Simulation summary

We ran r2SCAN+D3(BJ) on O1-NiO2 (under uniaxial strain of +0.8% in the [1-100] direction) (remark: doubtful) and found that its electron band mass is 0.84 m_0.